Relaxed structures from a DFT study of the reaction O-H* + O-TaCl4* → (O)2TaCl3* + HCl (later ligand exchange; following O-H* + TaCl5 → O-TaCl4* + HCl; the grafted Ta is bonded to one O and one OH of the surface) on amorphous InGaZnO4 with 6.9 OH per nm²

They can include metastable forms, forms that only their symmetry keeps from distorting, and reference structures, such as a clean host or a free molecule. Many lattices were held, and may come from another functional. Learned potentials proposed many of the starting structures, and made any amorphous part.

A slab (4 Cl, 12 Ga, 13 H, 12 In, 55 O, 1 Ta and 12 Zn atoms), relaxed in r2SCAN+rVV10 with the first 49 atoms held:
109
Lattice="10.829 0 0 0.3179 10.7511 0 0 0 27.5" pbc="T T F"
H 6.159 1.301 6.038
H 9.985 6.903 6
O 6.706 1.677 6.732
H 1.831 8.44 6.737
O 10.09 6.826 6.95
O 8.868 9.608 7.05
H 6.772 5.285 7.134
O 2.513 8.651 7.381
H 3.297 10.146 7.561
Zn 3.717 7.121 7.902
Zn 6.086 3.032 8.03
O 6.423 4.947 7.963
O 2.601 5.678 8.016
In 7.698 0.346 8.124
Zn 0.766 6.134 8.088
Ga 9.493 8.29 8.071
O 3.888 10.652 8.162
O 5.386 7.717 8.442
O 4.489 2.702 9.114
O 0.259 7.92 9.051
O 1.716 3.176 9.243
Zn 1.709 9.127 9.236
Ga 4.83 9.322 9.173
O 7.258 2.042 9.269
In 2.622 1.39 9.402
H 9.552 5.044 9.396
O 10.501 5.272 9.447
O 6.345 10.305 9.376
O 8.415 7.617 9.45
In 3.377 4.463 9.578
In 6.727 6.307 9.645
O 9.246 10.389 9.787
O 0.994 0.127 9.881
O 3.435 8.629 10.243
In 5.629 1.426 10.6
O 8.09 4.944 10.619
O 4.987 5.459 10.582
Ga 10.218 0.599 10.681
O 9.913 2.411 10.734
Zn 8.079 2.971 10.749
In 10.23 7.105 10.838
In 7.68 9.351 10.783
In 0.573 3.853 10.89
O 3.678 0.929 11.12
O 2.184 5.177 11.183
Zn 4.381 7.154 11.381
O 6.287 7.765 11.385
O 6.467 2.804 11.964
Zn 2.419 8.977 11.968
O 6.64 0.122 11.932
O 0.592 8.467 11.918
O 1.549 2.353 12.099
O 10.388 5.527 12.225
Zn 5.67 4.585 12.294
O 8.813 8.33 12.398
O 10.033 0.327 12.537
Ga 8.65 4.987 12.455
Ga 2.9 1.218 12.858
O 3.332 7.343 12.932
Ga 10.293 9.321 13.112
O 8.858 3.255 13.16
O 7.127 5.734 13.192
Ga 7.189 7.597 13.204
In 2.304 5.445 13.272
O 2.997 10.106 13.343
In 10.735 2.201 13.406
In 6.596 1.275 13.573
O 4.213 4.509 13.628
O 4.453 1.521 13.995
Zn 4.26 8.698 13.995
O 6.125 8.9 14.049
O 1.655 1.417 14.46
O 0.955 4.115 14.47
Ga 4.702 3.194 14.793
O 1.313 6.681 14.841
O 7.717 0.17 14.94
O 10.878 9.583 14.878
O 6.572 2.937 15.033
Ga 8.373 3.347 14.984
O 8.163 7.753 15.068
Zn 1.848 10.348 15.062
O 9.094 4.978 15.345
H 2.015 6.973 15.448
H 3.903 0.127 15.453
O 9.794 2.211 15.452
Ga 7.317 9.344 15.476
Ga 10.964 5.386 15.661
Zn 9.478 0.39 15.918
O 3.735 10.137 15.887
In 1.374 2.633 16.088
Cl 4.261 7.142 16.055
O 3.547 3.139 16.287
Ga 8.398 6.411 16.316
Zn 10.647 8.411 16.412
O 0.733 0.776 16.906
H 3.687 3.854 16.921
O 10.174 6.672 16.862
O 6.146 9.392 16.968
O 9.17 9.643 17.046
O 0.917 4.381 17.147
O 7.152 5.816 17.45
Ta 4.446 9.156 17.496
H 1.086 0.401 17.723
Cl 1.869 8.642 17.734
H 6.522 6.471 17.768
H 0.415 4.459 17.966
H 8.995 9.76 17.985
Cl 3.822 0.286 18.813
Cl 4.803 7.716 19.289

A slab (4 Cl, 12 Ga, 13 H, 12 In, 55 O, 1 Ta and 12 Zn atoms), relaxed in r2SCAN+rVV10 with the first 49 atoms held:
109
Lattice="10.829 0 0 0.3179 10.7511 0 0 0 27.5" pbc="T T F"
H 6.159 1.301 6.038
H 9.985 6.903 6
O 6.706 1.677 6.732
H 1.831 8.44 6.737
O 10.09 6.826 6.95
O 8.868 9.608 7.05
H 6.772 5.285 7.134
O 2.513 8.651 7.381
H 3.297 10.146 7.561
Zn 3.717 7.121 7.902
Zn 6.086 3.032 8.03
O 6.423 4.947 7.963
O 2.601 5.678 8.016
In 7.698 0.346 8.124
Zn 0.766 6.134 8.088
Ga 9.493 8.29 8.071
O 3.888 10.652 8.162
O 5.386 7.717 8.442
O 4.489 2.702 9.114
O 0.259 7.92 9.051
O 1.716 3.176 9.243
Zn 1.709 9.127 9.236
Ga 4.83 9.322 9.173
O 7.258 2.042 9.269
In 2.622 1.39 9.402
H 9.552 5.044 9.396
O 10.501 5.272 9.447
O 6.345 10.305 9.376
O 8.415 7.617 9.45
In 3.377 4.463 9.578
In 6.727 6.307 9.645
O 9.246 10.389 9.787
O 0.994 0.127 9.881
O 3.435 8.629 10.243
In 5.629 1.426 10.6
O 8.09 4.944 10.619
O 4.987 5.459 10.582
Ga 10.218 0.599 10.681
O 9.913 2.411 10.734
Zn 8.079 2.971 10.749
In 10.23 7.105 10.838
In 7.68 9.351 10.783
In 0.573 3.853 10.89
O 3.678 0.929 11.12
O 2.184 5.177 11.183
Zn 4.381 7.154 11.381
O 6.287 7.765 11.385
O 6.467 2.804 11.964
Zn 2.419 8.977 11.968
O 0.56 8.514 11.881
O 6.595 0.076 11.99
O 1.532 2.356 12.128
O 10.403 5.538 12.218
Zn 5.662 4.566 12.287
Ga 8.673 4.984 12.439
O 9.95 0.351 12.528
O 8.756 8.319 12.455
Ga 2.895 1.19 12.876
O 3.296 7.31 12.901
Ga 7.098 7.54 13.089
Ga 10.271 9.341 13.091
O 8.916 3.314 13.218
O 7.171 5.711 13.235
In 2.287 5.425 13.276
O 3.044 10.102 13.336
In 10.756 2.175 13.477
In 6.514 1.255 13.621
O 4.224 4.565 13.61
O 4.44 1.647 13.914
O 5.978 8.52 14.189
Zn 4.047 8.562 14.203
O 1.647 1.354 14.478
O 0.972 4.051 14.559
Ga 4.719 3.263 14.785
O 1.24 6.617 14.755
O 10.761 9.66 14.845
O 6.591 2.949 15.021
Ga 8.392 3.353 15.019
O 7.345 0.059 15.18
H 1.797 7.314 15.189
Zn 1.862 10.325 15.196
O 8.393 7.895 15.439
O 9.709 2.093 15.454
Ga 7.056 9.138 15.544
O 9.12 4.91 15.644
O 2.742 8.658 15.684
Zn 9.185 0.315 15.805
Ga 0.246 5.35 15.769
In 1.563 2.571 16.139
O 3.655 3.185 16.326
Zn 10.389 8.441 16.274
Cl 4.697 6.245 16.358
Ga 8.58 6.423 16.522
H 3.047 8.557 16.603
H 3.725 4.01 16.833
O 1.417 0.681 17.026
O 10.375 6.702 16.975
O 1.012 4.304 17.202
O 6.177 8.891 17.207
O 9.937 10.016 17.39
H 5.576 9.605 17.462
H 0.693 0.446 17.623
O 7.293 6.438 17.803
H 0.667 4.428 18.092
H 9.319 9.912 18.121
Ta 5.712 7.138 18.399
Cl 3.672 8.436 18.68
Cl 4.929 5.349 19.61
Cl 6.647 8.246 20.21

A slab (4 Cl, 12 Ga, 13 H, 12 In, 55 O, 1 Ta and 12 Zn atoms), relaxed in r2SCAN+rVV10 with the first 49 atoms held:
109
Lattice="10.829 0 0 0.3179 10.7511 0 0 0 27.5" pbc="T T F"
H 6.159 1.301 6.038
H 9.985 6.903 6
O 6.706 1.677 6.732
H 1.831 8.44 6.737
O 10.09 6.826 6.95
O 8.868 9.608 7.05
H 6.772 5.285 7.134
O 2.513 8.651 7.381
H 3.297 10.146 7.561
Zn 3.717 7.121 7.902
Zn 6.086 3.032 8.03
O 6.423 4.947 7.963
O 2.601 5.678 8.016
In 7.698 0.346 8.124
Zn 0.766 6.134 8.088
Ga 9.493 8.29 8.071
O 3.888 10.652 8.162
O 5.386 7.717 8.442
O 4.489 2.702 9.114
O 0.259 7.92 9.051
O 1.716 3.176 9.243
Zn 1.709 9.127 9.236
Ga 4.83 9.322 9.173
O 7.258 2.042 9.269
In 2.622 1.39 9.402
H 9.552 5.044 9.396
O 10.501 5.272 9.447
O 6.345 10.305 9.376
O 8.415 7.617 9.45
In 3.377 4.463 9.578
In 6.727 6.307 9.645
O 9.246 10.389 9.787
O 0.994 0.127 9.881
O 3.435 8.629 10.243
In 5.629 1.426 10.6
O 8.09 4.944 10.619
O 4.987 5.459 10.582
Ga 10.218 0.599 10.681
O 9.913 2.411 10.734
Zn 8.079 2.971 10.749
In 10.23 7.105 10.838
In 7.68 9.351 10.783
In 0.573 3.853 10.89
O 3.678 0.929 11.12
O 2.184 5.177 11.183
Zn 4.381 7.154 11.381
O 6.287 7.765 11.385
O 6.467 2.804 11.964
Zn 2.419 8.977 11.968
O 0.558 8.511 11.893
O 6.583 0.073 11.984
O 1.53 2.356 12.127
O 10.405 5.539 12.218
Zn 5.669 4.572 12.284
Ga 8.677 4.982 12.438
O 9.953 0.345 12.526
O 8.758 8.323 12.461
Ga 2.888 1.194 12.873
O 3.298 7.32 12.902
Ga 7.106 7.538 13.095
Ga 10.275 9.343 13.11
O 8.916 3.306 13.202
O 7.175 5.707 13.232
In 2.297 5.433 13.274
O 3.031 10.108 13.34
In 10.747 2.162 13.471
In 6.511 1.252 13.615
O 4.251 4.608 13.633
O 4.431 1.662 13.91
O 5.975 8.52 14.178
Zn 4.061 8.597 14.179
O 1.626 1.348 14.474
O 0.994 4.058 14.546
Ga 4.736 3.274 14.774
O 1.256 6.619 14.764
O 10.763 9.653 14.871
O 6.594 2.948 15.018
Ga 8.394 3.334 15.004
O 7.38 0.06 15.135
H 1.802 7.32 15.196
Zn 1.85 10.328 15.214
O 9.71 2.086 15.443
O 8.325 7.835 15.415
Ga 7.057 9.167 15.523
O 9.135 4.887 15.612
O 2.786 8.68 15.699
Ga 0.255 5.342 15.761
Zn 9.191 0.347 15.905
In 1.617 2.59 16.113
O 3.68 3.243 16.316
Zn 10.312 8.42 16.26
Ga 8.573 6.374 16.505
H 3.133 8.507 16.58
H 3.743 4.075 16.813
Cl 4.513 6.322 16.794
O 1.309 0.717 17.003
O 10.359 6.679 16.963
O 6.053 8.948 17.108
O 1.021 4.297 17.198
O 9.649 9.88 17.366
H 1.802 0.493 17.801
O 7.323 6.268 17.841
H 5.259 10.454 17.861
H 0.601 4.36 18.062
H 9.046 9.78 18.111
Ta 6.06 7.516 18.271
Cl 4.311 0.554 18.614
Cl 7.479 8.637 19.775
Cl 4.473 7.252 19.935

A slab (3 Cl, 12 Ga, 12 H, 12 In, 55 O, 1 Ta and 12 Zn atoms), relaxed in r2SCAN+rVV10 with the first 49 atoms held:
107
Lattice="10.829 0 0 0.3179 10.7511 0 0 0 27.5" pbc="T T F"
H 6.159 1.301 6.038
H 9.985 6.903 6
O 6.706 1.677 6.732
H 1.831 8.44 6.737
O 10.09 6.826 6.95
O 8.868 9.608 7.05
H 6.772 5.285 7.134
O 2.513 8.651 7.381
H 3.297 10.146 7.561
Zn 3.717 7.121 7.902
Zn 6.086 3.032 8.03
O 6.423 4.947 7.963
O 2.601 5.678 8.016
In 7.698 0.346 8.124
Zn 0.766 6.134 8.088
Ga 9.493 8.29 8.071
O 3.888 10.652 8.162
O 5.386 7.717 8.442
O 4.489 2.702 9.114
O 0.259 7.92 9.051
O 1.716 3.176 9.243
Zn 1.709 9.127 9.236
Ga 4.83 9.322 9.173
O 7.258 2.042 9.269
In 2.622 1.39 9.402
H 9.552 5.044 9.396
O 10.501 5.272 9.447
O 6.345 10.305 9.376
O 8.415 7.617 9.45
In 3.377 4.463 9.578
In 6.727 6.307 9.645
O 9.246 10.389 9.787
O 0.994 0.127 9.881
O 3.435 8.629 10.243
In 5.629 1.426 10.6
O 8.09 4.944 10.619
O 4.987 5.459 10.582
Ga 10.218 0.599 10.681
O 9.913 2.411 10.734
Zn 8.079 2.971 10.749
In 10.23 7.105 10.838
In 7.68 9.351 10.783
In 0.573 3.853 10.89
O 3.678 0.929 11.12
O 2.184 5.177 11.183
Zn 4.381 7.154 11.381
O 6.287 7.765 11.385
O 6.467 2.804 11.964
Zn 2.419 8.977 11.968
O 0.563 8.514 11.88
O 6.593 0.081 11.974
O 1.537 2.359 12.137
O 10.398 5.534 12.219
Zn 5.66 4.569 12.288
Ga 8.668 4.98 12.441
O 8.764 8.317 12.444
O 9.951 0.354 12.524
Ga 2.896 1.189 12.875
O 3.304 7.315 12.91
Ga 7.11 7.542 13.102
Ga 10.268 9.346 13.084
O 8.906 3.309 13.231
O 7.164 5.708 13.228
In 2.288 5.43 13.277
O 3.042 10.099 13.344
In 10.744 2.175 13.464
In 6.526 1.264 13.604
O 4.217 4.551 13.608
O 4.44 1.638 13.913
Zn 4.086 8.572 14.197
O 6.004 8.571 14.169
O 1.613 1.333 14.484
O 0.958 4.061 14.55
Ga 4.716 3.251 14.786
O 1.246 6.618 14.767
O 10.787 9.649 14.835
O 6.587 2.939 15.031
Ga 8.388 3.345 15.036
O 7.47 0.067 15.062
H 1.806 7.308 15.201
Zn 1.88 10.292 15.166
O 8.357 7.829 15.37
O 9.746 2.12 15.479
Ga 7.125 9.198 15.504
O 9.101 4.9 15.671
O 2.795 8.654 15.705
Ga 0.227 5.353 15.769
Zn 9.26 0.348 15.859
In 1.525 2.577 16.115
Zn 10.323 8.404 16.194
O 3.624 3.186 16.315
Cl 4.846 6.142 16.317
Ga 8.542 6.412 16.548
H 3.074 8.494 16.618
H 3.673 4.032 16.787
O 1.256 0.696 17.032
O 10.35 6.697 16.971
O 6.132 8.984 17.085
O 1.011 4.31 17.204
O 9.468 9.818 17.293
H 1.705 0.486 17.857
O 7.289 6.426 17.871
H 0.606 4.409 18.071
Ta 5.817 7.525 18.091
H 9.852 10.062 18.14
Cl 3.533 7.659 18.803
Cl 6.45 8.176 20.221

A slab (3 Cl, 12 Ga, 12 H, 12 In, 55 O, 1 Ta and 12 Zn atoms), relaxed in r2SCAN+rVV10 with the first 49 atoms held:
107
Lattice="10.829 0 0 0.3179 10.7511 0 0 0 27.5" pbc="T T F"
H 6.159 1.301 6.038
H 9.985 6.903 6
O 6.706 1.677 6.732
H 1.831 8.44 6.737
O 10.09 6.826 6.95
O 8.868 9.608 7.05
H 6.772 5.285 7.134
O 2.513 8.651 7.381
H 3.297 10.146 7.561
Zn 3.717 7.121 7.902
Zn 6.086 3.032 8.03
O 6.423 4.947 7.963
O 2.601 5.678 8.016
In 7.698 0.346 8.124
Zn 0.766 6.134 8.088
Ga 9.493 8.29 8.071
O 3.888 10.652 8.162
O 5.386 7.717 8.442
O 4.489 2.702 9.114
O 0.259 7.92 9.051
O 1.716 3.176 9.243
Zn 1.709 9.127 9.236
Ga 4.83 9.322 9.173
O 7.258 2.042 9.269
In 2.622 1.39 9.402
H 9.552 5.044 9.396
O 10.501 5.272 9.447
O 6.345 10.305 9.376
O 8.415 7.617 9.45
In 3.377 4.463 9.578
In 6.727 6.307 9.645
O 9.246 10.389 9.787
O 0.994 0.127 9.881
O 3.435 8.629 10.243
In 5.629 1.426 10.6
O 8.09 4.944 10.619
O 4.987 5.459 10.582
Ga 10.218 0.599 10.681
O 9.913 2.411 10.734
Zn 8.079 2.971 10.749
In 10.23 7.105 10.838
In 7.68 9.351 10.783
In 0.573 3.853 10.89
O 3.678 0.929 11.12
O 2.184 5.177 11.183
Zn 4.381 7.154 11.381
O 6.287 7.765 11.385
O 6.467 2.804 11.964
Zn 2.419 8.977 11.968
O 0.561 8.514 11.879
O 6.601 0.081 11.983
O 1.535 2.356 12.128
O 10.402 5.539 12.219
Zn 5.66 4.565 12.286
Ga 8.673 4.982 12.439
O 9.953 0.353 12.53
O 8.76 8.316 12.463
Ga 2.898 1.188 12.88
O 3.303 7.311 12.909
Ga 7.098 7.537 13.082
Ga 10.276 9.343 13.091
O 8.914 3.317 13.228
O 7.171 5.71 13.231
In 2.287 5.424 13.279
O 3.045 10.093 13.346
In 10.756 2.182 13.473
In 6.523 1.26 13.615
O 4.215 4.544 13.594
O 4.445 1.639 13.915
Zn 4.075 8.567 14.2
O 6.003 8.556 14.16
O 1.644 1.345 14.473
O 0.957 4.055 14.556
Ga 4.72 3.257 14.785
O 1.261 6.61 14.781
O 10.78 9.64 14.845
O 6.592 2.942 15.023
Ga 8.392 3.357 15.032
O 7.41 0.06 15.133
H 1.817 7.298 15.223
Zn 1.877 10.309 15.198
O 9.729 2.11 15.465
O 8.383 7.896 15.528
Ga 7.064 9.174 15.528
O 9.104 4.913 15.676
O 2.797 8.651 15.719
Zn 9.227 0.321 15.796
Ga 0.238 5.349 15.779
In 1.542 2.56 16.133
Cl 4.991 6.152 16.214
O 3.629 3.204 16.31
Zn 10.351 8.43 16.272
Ga 8.57 6.403 16.603
H 3.106 8.558 16.628
H 3.681 4.046 16.787
O 1.406 0.667 17.022
O 10.38 6.694 16.999
O 6.071 8.937 17.103
O 1.007 4.292 17.207
O 9.968 10.029 17.391
H 0.656 0.426 17.585
O 7.344 6.384 17.96
H 0.645 4.407 18.091
Ta 5.853 7.458 18.128
H 9.35 9.956 18.125
Cl 3.67 7.163 18.959
Cl 6.522 8.341 20.17

A slab (3 Cl, 12 Ga, 12 H, 12 In, 55 O, 1 Ta and 12 Zn atoms), relaxed in r2SCAN+rVV10 with the first 49 atoms held:
107
Lattice="10.829 0 0 0.3179 10.7511 0 0 0 27.5" pbc="T T F"
H 6.159 1.301 6.038
H 9.985 6.903 6
O 6.706 1.677 6.732
H 1.831 8.44 6.737
O 10.09 6.826 6.95
O 8.868 9.608 7.05
H 6.772 5.285 7.134
O 2.513 8.651 7.381
H 3.297 10.146 7.561
Zn 3.717 7.121 7.902
Zn 6.086 3.032 8.03
O 6.423 4.947 7.963
O 2.601 5.678 8.016
In 7.698 0.346 8.124
Zn 0.766 6.134 8.088
Ga 9.493 8.29 8.071
O 3.888 10.652 8.162
O 5.386 7.717 8.442
O 4.489 2.702 9.114
O 0.259 7.92 9.051
O 1.716 3.176 9.243
Zn 1.709 9.127 9.236
Ga 4.83 9.322 9.173
O 7.258 2.042 9.269
In 2.622 1.39 9.402
H 9.552 5.044 9.396
O 10.501 5.272 9.447
O 6.345 10.305 9.376
O 8.415 7.617 9.45
In 3.377 4.463 9.578
In 6.727 6.307 9.645
O 9.246 10.389 9.787
O 0.994 0.127 9.881
O 3.435 8.629 10.243
In 5.629 1.426 10.6
O 8.09 4.944 10.619
O 4.987 5.459 10.582
Ga 10.218 0.599 10.681
O 9.913 2.411 10.734
Zn 8.079 2.971 10.749
In 10.23 7.105 10.838
In 7.68 9.351 10.783
In 0.573 3.853 10.89
O 3.678 0.929 11.12
O 2.184 5.177 11.183
Zn 4.381 7.154 11.381
O 6.287 7.765 11.385
O 6.467 2.804 11.964
Zn 2.419 8.977 11.968
O 0.559 8.514 11.881
O 6.588 0.072 11.99
O 1.534 2.358 12.129
O 10.405 5.537 12.217
Zn 5.664 4.569 12.295
Ga 8.678 4.978 12.44
O 9.953 0.349 12.529
O 8.757 8.317 12.466
Ga 2.894 1.192 12.876
O 3.297 7.315 12.9
Ga 7.101 7.535 13.079
Ga 10.277 9.34 13.102
O 8.915 3.305 13.212
O 7.179 5.708 13.236
In 2.294 5.426 13.28
O 3.043 10.105 13.334
In 10.758 2.171 13.478
In 6.523 1.263 13.617
O 4.252 4.608 13.653
O 4.444 1.66 13.899
O 5.981 8.481 14.193
Zn 4.063 8.589 14.177
O 1.651 1.349 14.479
O 0.98 4.052 14.555
Ga 4.722 3.26 14.788
O 1.26 6.615 14.768
O 10.772 9.643 14.854
O 6.596 2.953 15.022
Ga 8.399 3.353 15.018
O 7.366 0.051 15.148
H 1.808 7.313 15.204
Zn 1.861 10.322 15.215
O 9.714 2.093 15.453
O 8.376 7.925 15.545
O 9.13 4.923 15.608
Ga 7.017 9.165 15.553
O 2.79 8.664 15.688
Zn 9.188 0.312 15.813
Ga 0.25 5.352 15.767
In 1.565 2.565 16.139
O 3.653 3.202 16.321
Zn 10.338 8.455 16.314
Ga 8.581 6.395 16.552
H 3.151 8.541 16.574
H 3.72 4.021 16.841
O 1.406 0.673 17.031
O 10.375 6.692 16.986
O 5.972 8.899 17.084
O 0.995 4.289 17.199
Cl 4.288 6.305 17.161
O 9.974 10.055 17.41
H 0.646 0.443 17.584
O 7.236 6.221 17.776
H 0.662 4.419 18.092
H 9.33 9.911 18.117
Ta 6.061 7.538 18.294
Cl 7.77 8.631 19.531
Cl 4.713 7.528 20.179
